Computed values

PBEsol+SOC run on Tl2MnSiSe4 (I-42m) (remark: not the ground state) finished: maximum atom-resolved spin moment = 4.248 Bohr magnetons, maximum absolute local orbital moment = 0.012 Bohr magnetons
r2SCAN run on RuBa2NaO6(110) slab (Fm-3m), 8.7 Å film finished: calculated E_gap = 0.00 eV
EV93 run on ordered Cd0.5Hg0.5Te(110) slab (I-42d), 11.5 Å film finished: ionization potential = 4.78 eV
MACE-MPA-0 (machine-learned potential) run on CuAuNi2 (P4mm) finished: GH = 53.69 GPa, isotropic Young's modulus in the Voigt–Reuss–Hill (VRH) scheme = 144.8 GPa, single-crystal elastic constant C11 = 230.8 GPa, single-crystal elastic constant C12 = 106.6 GPa, single-crystal elastic constant C13 = 144.2 GPa, single-crystal elastic constant C33 = 180.8 GPa
HSE06 run on Zr8C3N2 (C2/m), neutral C monovacancy (VC) (site 1 of 2), 26-atom cell finished: density of states N(E) averaged over approximately EF ± 0.4 eV = 0.423 states/eV per atom
r²SCAN+D3(BJ)-ATM run on AuSrBa4 (P2_1/m) finished: V/N = 52.9 Å³ per atom
r2SCAN run on TiRhAs (F-43m), (110) surface, 8.2 Å film finished: conduction band minimum below the vacuum level = 3.98 eV
rVV10 run on Si2Te2I (P-1) (remark: without LO-TO splitting) finished: maximum zone-center phonon frequency (no LO-TO splitting) = 482 cm-1
r2SCAN run on PtIr2Fe, slab model of the (100) surface, about 8 Å thick finished: net magnetic moment μ = 0.99 μB/atom
AM05 run on MnFe4Ni15 (P4/mmm), Cu substituting for Fe (site 2 of 2), 25% Cu finished: density of states N(E) averaged over approximately EF ± 0.4 eV = 0.951 states/eV per atom, electron spin polarization in an energy window around EF = -41.67 %, net spin magnetic moment per cell = 20.46 Bohr magnetons, maximum atom-resolved spin moment = 3.252 Bohr magnetons
SOGGA run on Cs2AuSb (Cmcm), As substituting for Sb, 1 in 8 (remark: doubtful: it includes the strain energy of another functional's geometry) finished: substitution energy = 0.04 eV
PBEsol run on Sn4Cu4PtNi3Sc4 (P-43m) finished: V/N = 15.6 Å³ per atom